DFT results

monoclinic ordered In0.25Ga0.25Al0.5P0.5Sb0.25As0.25 in Cm, No. 8, under biaxial strain of -1% in the (010) plane; PBEsol (remark: doubtful: the gap is so narrow that the bands may be crossed or inverted); theoretical Eg: 0.09 eV